α-PbO2-type SnO2 [Pbcn] / GGA-PBEsol / formation enthalpy: -1.76 eV/atom; vs measured: SnO2 (P42/mnm): formation enthalpy = -580.8 kJ/mol (298 K, combustion calorimetry)
Hf1 S3 Se1 Ta1 [P3m1] / DFT-LDA (remark: doubtful: it includes the strain energy of another functional's geometry) / formation enthalpy: -1.34 eV/atom